Simulation summary

- MnCo intermetallic in R-3m, no. 166: rSCAN (remark: not the ground state; doubtful: it includes the strain energy of another functional's geometry) energy relative to the CsCl type structure 839.4 meV/atom
- VNi intermetallic in Amm2, no. 38: LDA (remark: doubtful: it includes the strain energy of another functional's geometry) energy relative to the CsCl type structure -198.0 meV/atom